{"compound": "hydroxylated α-Al2O3(0001), with 15.3 bridging OH per nm²", "system": "C atom (in a molecule with no bond to the surface; bonded to 3 H and N; one of 4 alike) of intact adsorbed SiMe2(NMe2)2, coverage 0.73 per nm²", "method": "PBEsol ΔSCF on r2SCAN+rVV10 geometries", "remark": "not checked against measurements", "C 1s core-level binding energy minus that of C bonded to 3 H and one N in SiMe2(NMe2)2(g) [eV]": -0.82}
{"compound": "SiO2 on the polar faces of 4H-SiC (model 4)", "system": "C atom (bonded to 1 O at 1.40 Å and 3 C at 1.63 to 1.67 Å; bonded to the added O; 0.9 Å into the 4H-SiC from the interface at the Si face (0001) of 4H-SiC) at a regular C-C bond with added O (charge 0; 0.5 Å into the 4H-SiC from the interface at the Si face (0001) of 4H-SiC) in a stack", "method": "HSE06 ΔSCF", "remark": "atoms' shifts narrowly missed their lab check; one small model of the interface; a bond of the stack has broken; the named bond stays whole, and another breaks", "C 1s XPS chemical shift from the mean binding energy in the defect-free 4H-SiC interior [eV]": 4.27}
{"compound": "amorphous SiO2 with 4.1 F per nm²", "system": "C atom (bonded to 3 H and C; one of 2 alike) of intact adsorbed Hf(MeCp)2Me(OMe), coverage 0.69 per nm²", "method": "r2SCAN ΔSCF on r2SCAN+rVV10 geometries", "remark": "not checked against measurements; one small patch, and a learned potential made the glass; the surface is metastable, as it has a lower form; partly dissociated, with a bond stretched by over 18%", "core-level C 1s binding-energy shift (relative to C bonded to 3 H and C in gaseous Hf(MeCp)2Me(OMe)) [eV]": 0.23, "initial-state part of the C 1s shift (relative to C bonded to 3 H and C in gaseous Hf(MeCp)2Me(OMe)) [eV]": 0.82, "final-state (screening) part of the C 1s shift (relative to C bonded to 3 H and C in gaseous Hf(MeCp)2Me(OMe)) [eV]": -0.59}
{"compound": "O(2×1)/Mo(110) with threefold-hollow adsorption at θ_O = 0.5", "system": "C atom (bonded to H and 2 C; one of 5 alike) of intact adsorbed PhSH, surface coverage 0.89 nm⁻²", "method": "PBEsol ΔSCF on r2SCAN+rVV10 geometries", "remark": "not checked against measurements", "core-level C 1s binding-energy shift (relative to C bonded to H and 2 C in gaseous PhSH, a mean over 5 such atoms, after adding the adsorbate-free surface's work function) [eV]": -0.76}
{"compound": "β-Si3N4(0001) (6.0 NH2/nm², 6.0 NH/nm²)", "system": "C atom (in a molecule with no bond to the surface; bonded to 3 H and C; one of 8 alike) of intact adsorbed Hf(NEt2)4, surface coverage 0.67 nm⁻²", "method": "r2SCAN ΔSCF on r2SCAN+rVV10 geometries", "remark": "not checked against measurements", "core-level C 1s binding-energy shift (relative to C bonded to 3 H and C in gaseous Hf(NEt2)4) [eV]": -0.82, "initial-state part of the C 1s shift (relative to C bonded to 3 H and C in gaseous Hf(NEt2)4) [eV]": -0.04, "final-state (screening) part of the C 1s shift (relative to C bonded to 3 H and C in gaseous Hf(NEt2)4) [eV]": -0.78}
{"compound": "4H-carborundum", "system": "nearest-neighbor P(C)–Sc(Si) pair, 4H polytype, charge 0, on the C site with 4 Si at 1.89 Å and the Si site with 4 C at 1.88 to 1.89 Å, atom: C with 3 Si at 1.82 to 1.84 Å and 1 Sc at 2.08 Å, 2.1 Å from the defect", "method": "HSE06 ΔSCF on r2SCAN geometries", "remark": "such values missed their lab check", "C 1s core-level shift relative to the same site in the perfect crystal [eV]": -1.12, "C 1s binding energy minus its site-averaged value in the defect-free lattice [eV]": -1.14}
{"compound": "AlN(10-10), with one NH2 on each top Al and one H on each top N", "system": "C atom (in C5H5Mg; bonded to H, 2 C and Mg; one of 3 alike) of the adsorbed product of the step N-H* + MgCp2 → N-Mg(C5H5)* + CpH, coverage 1.08 per nm²", "method": "HSE06 ΔSCF on r2SCAN+rVV10 geometries", "remark": "not checked against measurements; the product may have lower forms", "C 1s binding energy shift relative to C bonded to H, 2 C and Mg in gas-phase MgCp2 [eV]": -1.44}
{"compound": "hydroxylated (0001) surface of hexagonal La2O3 with 10.0 OH groups per nm²", "system": "C atom (in C6H18N3Ta; bonded to 3 H and N; one of 6 alike) of the adsorbed product of the step O-H* + O-Ta(NMe2)4* → (O)2Ta(NMe2)3* + HNMe2 (earlier: Ta(NMe2)5 binds at O-H and loses NMe2 as HNMe2), surface coverage 0.83 nm⁻²", "method": "PBEsol ΔSCF on r2SCAN+rVV10 geometries", "remark": "not checked against measurements; one of several forms of this termination; the surface is metastable, as it has a lower form; the product may have lower forms; a little less sure, as it converged slowly", "shift of the C 1s binding energy relative to C bonded to 3 H and N in gaseous Ta(NMe2)5 [eV]": -1.61}